Task: estimate the r2SCAN+rVV10 result for 1T-HfSe2 [P-3m1].
Answer: rigidity modulus 25 GPa and Young's modulus 61 GPa

Task: estimate the r2SCAN, intrinsic part, bands filled at 300 K result for BiPo3Te2 [P-3m1].
Answer: spin-Hall conductivity (SHC) at the r²SCAN level 655 ħ/e S/cm and r2SCAN spin Hall conductivity with spin polarization parallel to the spin current 103 ħ/e S/cm

Task: estimate the GGA-PBEsol result for Sc4AsSe3 [P-3m1].
Answer: rigidity modulus 56 GPa and Young's modulus 140 GPa

Q: What does strained cells' levels (r2SCAN, without spin-orbit coupling) give for PdSiSe3 [C2/m]?
A: The deformation potential E_def of the valence band is 1.4 eV.